Simulation summary

monoclinic BaSn2O3 (No. 15), P = 2 GPa | G0W0+BSE | median photon energy hν for optical transitions: 5.098 eV
monoclinic SiH4 (No. 15) | r2SCAN0 (remark: doubtful: the result may owe much to the strain of another method's geometry) | median photon energy hν for optical transitions: 11.23 eV
triclinic ordered Li2Sn0.5Si0.5S3 (No. 1) | DFT-PBEsol | median photon energy hν for optical transitions: 6.231 eV
orthorhombic K2O (No. 62) | HSE06+BSE | median photon energy hν for optical transitions: 5.642 eV
orthorhombic InWN3 (No. 26), (001) in-plane biaxial strain of +2% | DFT-PBEsol | median photon energy hν for optical transitions: 3.532 eV | elastic strain energy: 5.528 meV per atom | mean biaxial stress (tension positive): 3.357 GPa
Sr2ZnAsPO8 (R3m) | DFT-PBEsol | median photon energy hν for optical transitions: 9.644 eV
monoclinic AgGaSO (No. 7), P1 ordered phase, 50% dissimilar pairs | TASK | median photon energy hν for optical transitions: 7.644 eV
rhombohedral Y6WO12 (No. 148) | MN15-L | median photon energy hν for optical transitions: 9.267 eV
orthorhombic CsPbBr3, -2.4% uniaxial strain parallel to [010] | DFT-r2SCAN | median photon energy hν for optical transitions: 6.404 eV | elastic strain energy: 1.421 meV per atom | longitudinal stress in uniaxial tension (+) or compression (−): -0.461 GPa
tetragonal Ca3Ga2O6 (No. 139), -1% uniaxial strain parallel to [100] | DFT-PBEsol | median photon energy hν for optical transitions: 8.170 eV | elastic strain energy: 0.094 meV per atom | longitudinal stress in uniaxial tension (+) or compression (−): -0.234 GPa
cubic SiC2N4 (No. 224) | G0W0+BSE (remark: doubtful: the result may have an error that comes from the set-up or the analysis) | median photon energy hν for optical transitions: 7.453 eV
trigonal ordered SnW0.5Mo0.5S4 (No. 156) | TASK (remark: doubtful: so small a gap may close between the k-points) | median photon energy hν for optical transitions: 4.849 eV